crystal & symmetry & system & functional & remark & result \\
\hline
H5K2Sc & No. 123 & cell parameters taken from K2AlH5 & DFT-HSE06 & - & average nearest-neighbor distance 2.114 Å; ⟨d⟩ from the Sc site to its 6 NNs 1.901 Å \\
Ti2WMoCo8 & P3m1 & at 1.5 GPa & DFT-PBEsol & - & length of lattice vector a 4.629 Å; unit cell dimension c 7.530 Å; density ρ 10.07 g cm⁻³; average nearest-neighbor distance 2.418 Å; shortest W–X distance (X in the first shell) 2.683 Å; maximum distance from W to its first-shell neighbors 2.820 Å \\
Pd2Bi & Cmc21 & - & MACE-MPA-0 (machine-learned potential) & - & E_form -0.2 eV per atom \\
ZrCrSb & Pnma & +1.6% uniaxial strain along [010], other dimensions held & DFT-HSE06 & - & computed electronic band gap 0.0 eV \\
HfSe2Te2Ti & No. 8 & - & HSE06+D3(BJ) & - & E_form -1.1 eV per atom \\
S8Sn2TiV & No. 164 & biaxially strained by -2.4% in the (0001) plane & PBEsol+DMFT & - & largest persistent d-electron local moment in the paramagnet 0.853 μ_B; max. d-shell μ_inst 1.906 μ_B; quasiparticle mass enhancement 1/Z 1.759 \\
Ca2GeMg2Si & No. 26 & - & vdW-DF3-opt1 & doubtful: it includes the strain energy of another functional's geometry & E_form -0.6 eV per atom \\
Ag2Au2Ga & No. 127 & uniaxial strain ∥ [110]: -1% & DFT-r2SCAN & doubtful & E_strained − E_unstrained 0.378 meV/atom \\
TiNb15 & Pm-3m & +2.4% biaxial strain in the (110) plane & WC & - & electronic DOS in a window of about ±0.4 eV centered on the Fermi energy 1.425 states/eV per atom \\
Ba7Cd2Li2O40P12 & No. 2 & - & DFT-r2SCAN & - & E_form -2.7 eV per atom \\
SiHBr3 & P63 & - & r2SCAN+D3(BJ) & without LO-TO splitting & top zone-centre optical mode 2316 cm^-1 \\
CuO7S2 & No. 2 & pressure: 9 GPa & DFT-r2SCAN & - & maximum distance from O to its first-shell neighbors 1.636 Å; volumetric strain -16.63 % \\